Simulation summary

compound & symmetry & system & method & result \\
\hline
Ge₂As₂STe₄ & Cm, No. 8 & lattice fixed to that of Ge₂Sb₂STe₄ & DFT-r2SCAN & nearest-neighbor distance averaged over all atoms 2.570 Å \\
Pd₃PtGe₄ & Pm, No. 6 & lattice fixed to that of PtNi₃Ge₄ & DFT-PBEsol & nearest-neighbor distance averaged over all atoms 2.414 Å; average Pd-site bond length (10 nearest neighbors) 2.599 Å \\
Mn₂PBr & Cm, No. 8 & uniaxial [100] strain of +2%, laterally clamped & DFT-PBE & nearest-neighbor distance averaged over all atoms 2.415 Å; shortest center-to-vertex distance in the P coordination polyhedron 2.349 Å; longest P–neighbour distance in the first coordination sphere 2.491 Å \\
NbVC₂ & P6̄m2, No. 187 & -4.5% biaxial strain parallel to (0001), zero out-of-plane strain & DFT-PBE & nearest-neighbor distance averaged over all atoms 2.111 Å; shortest center-to-vertex distance in the V coordination polyhedron 2.081 Å; longest V–neighbour distance in the first coordination sphere 2.081 Å \\
Ni₅CoFeMn & P4/mmm, No. 123 & lattice fixed to that of MnFePtNi₅ & DFT-PBEsol & nearest-neighbor distance averaged over all atoms 2.512 Å; average Co-site bond length (12 nearest neighbors) 2.537 Å \\
SiC3 & R3m & +1.5% biaxial strain in the (0001) plane, other dimensions held & DFT-PBEsol & nearest-neighbor distance averaged over all atoms 1.653 Å; shortest center-to-vertex distance in the Si coordination polyhedron 1.806 Å; longest Si–neighbour distance in the first coordination sphere 1.894 Å \\
orthorhombic NiGe & - & +1.5% biaxial strain parallel to (001), zero out-of-plane strain & DFT-PBE & nearest-neighbor distance averaged over all atoms 2.370 Å; shortest center-to-vertex distance in the Ge coordination polyhedron 2.370 Å; longest Ge–neighbour distance in the first coordination sphere 2.538 Å \\
Mg₂ScSe₃F & P6̄m2, No. 187 & +3% biaxial strain parallel to (0001), zero out-of-plane strain & DFT-PBEsol & nearest-neighbor distance averaged over all atoms 2.608 Å; shortest center-to-vertex distance in the Sc coordination polyhedron 2.253 Å; longest Sc–neighbour distance in the first coordination sphere 2.253 Å \\
tetragonal Zn₃P₂ & - & +2% biaxial strain parallel to (001), zero out-of-plane strain & DFT-PBEsol & nearest-neighbor distance averaged over all atoms 2.364 Å; shortest center-to-vertex distance in the P coordination polyhedron 2.335 Å; longest P–neighbour distance in the first coordination sphere 2.594 Å \\
GaBNAs & P6̄m2, No. 187 & uniaxial [112̄0] strain of +2%, laterally clamped & PBE+D3(BJ) & nearest-neighbor distance averaged over all atoms 1.914 Å; shortest center-to-vertex distance in the B coordination polyhedron 1.913 Å; longest B–neighbour distance in the first coordination sphere 1.925 Å \\
CoBr₂ & - & two-dimensional (2D) nanosheet, +3% in-plane biaxial strain & DFT-PBEsol & nearest-neighbor distance averaged over all atoms 2.556 Å; thickness t measured between outermost atomic centres 2.758 Å; shortest center-to-vertex distance in the Br coordination polyhedron 2.556 Å; longest Br–neighbour distance in the first coordination sphere 2.556 Å \\
ZrWN₂ & Pmma, No. 51 & lattice fixed to that of WMoN₂ & DFT-r2SCAN & nearest-neighbor distance averaged over all atoms 2.152 Å; average Zr-site bond length (6 nearest neighbors) 2.219 Å \\